DFT (LDA) predicts that the (100) surface of La2SbTe3 (P4/nmm) (4.4 Å film) (remark: doubtful: it includes the strain energy of another functional's geometry) has a surface energy γ of 0.67 J/m².

HISS predicts that the (10-10) NbCoP surface (P-62m) (t_film = 20.8 Å) (remark: doubtful: it includes the strain energy of another functional's geometry) has a surface energy γ of 3.05 J/m².

r2SCAN+D3(BJ) gives the (1 0 0) Ga2AlNP2 surface (I-4m2) (t_film = 7.3 Å) a surface energy γ of 1.05 J/m².

r2SCAN+rVV10+SOC gives the (1 1 0) NaRaIrH6 surface (F-43m) (t_film = 8.4 Å) (remark: doubtful: the cells may differ in a second way, such as a distortion that only some of them made, so their differences needn't come from the stated change) a surface energy γ of 0.51 J/m².

PET-OMat-S (machine-learned potential) gives the (1 1 0) RuAl8 surface (I4/mmm) (t_film = 11.9 Å) a surface energy γ of 0.98 J/m².

r2SCAN+rVV10 predicts that the (1 1 0) La2NiSn4 surface (Amm2) (t_film = 4.8 Å) (remark: doubtful: it includes the strain energy of another functional's geometry) has a surface energy γ of 1.13 J/m².

SevenNet-0 (machine-learned potential) gives the (1 0 0) Sr3Al2SnGe surface (Imm2) (t_film = 6.5 Å) a surface energy γ of 0.65 J/m².

SevenNet-l3i5+D3(BJ) (machine-learned potential) gives the (0 0 1) BaCu2S2 surface (Pnma) (t_film = 10.2 Å) a surface energy γ of 0.81 J/m².